Crystal; System; Functional; Remark; Result
hydroxylated ZrO2(-111) in the monoclinic phase, with 4.5 bridging OH/nm²; reaction O-H* + Hf(NO3)4 → O-Hf(NO3)3* + HNO3, 1.33 nm² supercell, gas pressure 10 Pa; transition-state theory on HSE06-D3(BJ)//r2SCAN+rVV10; "r2SCAN+rVV10 missed its lab check on sticking probabilities; a higher saddle may lie on the way; a lower path may exist; includes a rearrangement of the surface; the adsorbed molecule has a nearly broken bond; the saddle may be that of another motion"; "Arrhenius activation energy of the reaction from the adsorbed state (250 °C) 1.78 eV; log10 of the rate constant of the reaction from the adsorbed state in s⁻¹ (250 °C) -3.9"
amorphous Si3N4 with 4.3 NH2 and 4.3 NH per nm²; "reaction N-H* + HfCl4 → N-HfCl3* + HCl at a full inhibitor layer of HCOOH (bound by HCOOH + NH2* → CHO2* + NH3; 4.3 per nm²), 1.16 nm² cell, gas at 10 Pa"; transition-state theory on HSE06-D3(BJ)//r2SCAN+rVV10; "not checked against measurements; its edge-sharing tetrahedra may be unusually reactive; one patch of a glass that a learned potential made; the slab has a lower form; with estimated vibrations"; "Arrhenius activation energy of the reaction from the adsorbed state (250 °C) 1.74 eV; log10 of the rate constant of the reaction from the adsorbed state in s⁻¹ (250 °C) -3.6; log10 of the reaction probability per collision (250 °C) -4.5"
methylated a-SiO2 (SiOCH model) with 2.8 Si-CH3 and 1.4 OH per nm²; reaction OH* + CF3C2H4SH → C3H4F3S* + H2O, 1.45 nm² supercell, gas pressure 10 Pa; transition-state theory on r2SCAN+rVV10; "this method missed its lab check on sticking probabilities; one patch of a glass that a learned potential made; the slab may have a lower form"; "Arrhenius activation energy of the reaction from the adsorbed state (250 °C) 1.62 eV; log10 of the prefactor of the reaction from the adsorbed state in s⁻¹ (250 °C) 11.7; log10 of the rate constant of the reaction from the adsorbed state in s⁻¹ (250 °C) -3.8; log10 of the reverse rate constant in s⁻¹ (250 °C) 3.4; log10 of the reaction probability per collision (250 °C) -15.2"
bare amorphous Al2O3; "reaction [C4H12NSi]* + Hf(NMe2)4 → NMe2* + [C4H12NSi]Hf(NMe2)3* (Hf(NMe2)4 = tetrakis(dimethylamido)hafnium) at a full inhibitor layer of (dimethylamino)trimethylsilane (bound by SiMe3(NMe2) → SiC4H12N* + CH3*; 0.9 per nm²), 1.11 nm² cell, gas at 10 Pa"; transition-state theory on ωB97M-V//r2SCAN+rVV10; "not checked against measurements; a higher saddle may lie on the way; an unconfirmed saddle; one patch of a glass that a learned potential made; with estimated vibrations"; "Arrhenius activation energy of the reaction from the adsorbed state (250 °C) 1.11 eV; log10 of the rate constant of the reaction from the adsorbed state in s⁻¹ (250 °C) 0.0; log10 of the reverse rate constant in s⁻¹ (250 °C) 1.4; log10 of the forward rate per site in s⁻¹, ignoring the reverse reaction (250 °C) -4.1"
amorphous WO3 slab with a surface OH density of 4.1 per nm², modeling the native oxide on tungsten; reaction O-H* + Ru(C6H6)(chd) → O-Ru(C6H6)(chd·H)* (Ru(C6H6)(chd) = (benzene)(1,3-cyclohexadiene)ruthenium), 1.46 nm² supercell, gas pressure 10 Pa; transition-state theory on rev-vdW-DF2//r2SCAN+rVV10; "this method missed its lab check on sticking probabilities; a lower path may exist; one patch of a glass that a learned potential made; the saddle may be that of another motion"; "Arrhenius activation energy of the reaction from the adsorbed state (250 °C) 0.22 eV; log10 of the rate constant of the reaction from the adsorbed state in s⁻¹ (250 °C) 10.6; log10 of the reverse rate constant in s⁻¹ (250 °C) 11.2; log10 of the forward rate per site in s⁻¹, ignoring the reverse reaction (250 °C) 3.5"
bare Ru(0001); "reaction Ru(dmbd)(CO)3 → C9H9O3Ru* + H* (by C-H scission; Ru(dmbd)(CO)3 = tricarbonyl(2,3-dimethylbutadiene)ruthenium) at a full inhibitor layer of (dimethylamino)trimethylsilane (bound by SiMe3(NMe2) → SiC5H14N* + ½ H2; 1.9 per nm²), 1.57 nm² cell, gas at 10 Pa"; transition-state theory on optB88-vdW//r2SCAN+rVV10; "not checked against measurements; the inhibitors move aside, over an unknown barrier; with estimated vibrations"; "Arrhenius activation energy of the reaction from the adsorbed state (250 °C) 1.23 eV; log10 of the rate constant of the reaction from the adsorbed state in s⁻¹ (250 °C) -0.1; log10 of the reverse rate constant in s⁻¹ (250 °C) 5.1; log10 of the reaction probability per collision (250 °C) -13.2"
a-HfO2 with an OH site density of 6.7 sites/nm²; "reaction C6H5S* + H2O → PhSH + OH* at a full inhibitor layer of benzenethiol (bound by PhSH + OH* → C6H5S* + H2O; 4.2 per nm²), 1.19 nm² supercell, gas pressure 10 Pa"; transition-state theory on r2SCAN+rVV10; "this method missed its lab check on layers' densities and losses; a higher saddle may lie on the way; an unconfirmed saddle; one patch of a glass that a learned potential made; the top comes before the co-reactant splits; with estimated vibrations"; "Arrhenius activation energy of the reaction from the adsorbed state (250 °C) 1.33 eV; log10 of the prefactor of the reaction from the adsorbed state in s⁻¹ (250 °C) 15.3; log10 of the rate constant of the reaction from the adsorbed state in s⁻¹ (250 °C) 2.5; log10 of the reverse rate constant in s⁻¹ (250 °C) 4.4; log10 of the reaction probability per collision (250 °C) -4.3"
bare TiN(100); reaction HfCp(NMe2)3 → Hf(C5H5)(NMe2)2* + NMe2* (HfCp(NMe2)3 = (cyclopentadienyl)tris(dimethylamido)hafnium), 1.16 nm² cell, gas at 10 Pa; transition-state theory on r2SCAN+rVV10; "this method missed its lab check on sticking probabilities; a higher saddle may lie on the way; crowded by its periodic images"; "Arrhenius activation energy of the reaction from the adsorbed state (250 °C) 0.87 eV; log10 of the prefactor of the reaction from the adsorbed state in s⁻¹ (250 °C) 12.7; log10 of the rate constant of the reaction from the adsorbed state in s⁻¹ (250 °C) 4.3; log10 of the reverse rate constant in s⁻¹ (250 °C) 2.1; log10 of the forward rate per site in s⁻¹, ignoring the reverse reaction (250 °C) 3.8"
clean cobalt (0001) surface; "reaction HfCl4 → HfCl3* + Cl* at a full inhibitor layer of (dimethylamino)trimethylsilane (bound by SiMe3(NMe2) → SiC5H14N* + ½ H2; 2.0 per nm²), less one molecule per cell,, 1.47 nm² supercell, gas pressure 10 Pa"; transition-state theory on r2SCAN+rVV10; "not checked against measurements; from a constrained structure, not a true saddle; with estimated vibrations"; "Arrhenius activation energy of the reaction from the adsorbed state (250 °C) 0.17 eV; log10 of the prefactor of the reaction from the adsorbed state in s⁻¹ (250 °C) 13.1; log10 of the rate constant of the reaction from the adsorbed state in s⁻¹ (250 °C) 11.5; log10 of the reverse rate constant in s⁻¹ (250 °C) 12.0; log10 of the forward rate per site in s⁻¹, ignoring the reverse reaction (250 °C) 4.1"
AlN(0001) with 75% of the surface Al atoms bearing NH2 and 25% bearing NH3; reaction N-H* + Ru(dmpd)2 → N-Ru(dmpd)* + Hdmpd (Ru(dmpd)2 = bis(2,4-dimethylpentadienyl)ruthenium), 1.00 nm² supercell, gas pressure 10 Pa; transition-state theory on rev-vdW-DF2//r2SCAN+rVV10; "this method missed its lab check on sticking probabilities; a lower path may exist; the polar slab has an unscreened field"; "Arrhenius activation energy of the reaction from the adsorbed state (250 °C) 2.59 eV; log10 of the rate constant of the reaction from the adsorbed state in s⁻¹ (250 °C) -12.3; log10 of the reverse rate constant in s⁻¹ (250 °C) 6.8; log10 of the reaction probability per collision (250 °C) -24.8"
clean copper (111) surface; "reaction C4H4N* + H2 → pyrrole + H* at a full inhibitor layer of pyrrole (bound by pyrrole → C4H4N* + ½ H2; 4.0 per nm²), 1.48 nm² supercell, gas pressure 10 Pa"; transition-state theory on r2SCAN+rVV10; this method missed its lab check on layers' densities and losses; "Arrhenius activation energy of the reaction from the adsorbed state (250 °C) 0.73 eV; log10 of the prefactor of the reaction from the adsorbed state in s⁻¹ (250 °C) 9.7; log10 of the rate constant of the reaction from the adsorbed state in s⁻¹ (250 °C) 2.6; log10 of the reverse rate constant in s⁻¹ (250 °C) 0.6; Arrhenius activation energy of desorption of the gaseous product (250 °C) 0.96 eV; log10 of the prefactor of desorption of the gaseous product in s⁻¹ (250 °C) 17.1"
Cu2O(100) with 5.6 bridging OH per nm² (a model of copper's native oxide), carrying the product of O-H* + RuO4 → O-RuO3(OH)*; reaction RuO3(OH)* + H2 → (RuO3(OH)·H2)* (with its H-H bond parted), 1.43 nm² cell, gas at 10 Pa; transition-state theory on r2SCAN+rVV10; "not checked against measurements; the precursor's own reaction is doubtful"; "Arrhenius activation energy of the reaction from the adsorbed state (250 °C) 0.60 eV; log10 of the prefactor of the reaction from the adsorbed state in s⁻¹ (250 °C) 10.8; log10 of the rate constant of the reaction from the adsorbed state in s⁻¹ (250 °C) 5.0; log10 of the reverse rate constant in s⁻¹ (250 °C) -12.6; log10 of the reaction probability per collision (250 °C) -7.9"